Task: estimate the r2SCAN+rVV10 result for a freestanding 10-cation-layer (010) slab cleaved from bulk C2/m β-Ga2O3 (indexing cell 12.2 Å × 3.0 Å × 5.8 Å, H2O uptake of 10 per 69 Å² per side) (remark: not checked against measurements).
Answer: energy relative to the bulk β (C2/m) phase and free H2O at 0 K -230.0 meV per cation